DFT results

At the r²SCAN level, TiAu8Zn2 (space group C2/m) shows a volume of 16.7 Å³/atom.
At the r²SCAN level, MnFe (space group C2/m) shows a volume of 13.0 Å³/atom.
At the r²SCAN level, orthorhombic Y3NiSn7 (space group Amm2) shows a volume of 24.5 Å³/atom.
According to r²SCAN+rVV10, monoclinic C20H14F2 (space group P21/c) has a volume of 9.1 Å³/atom.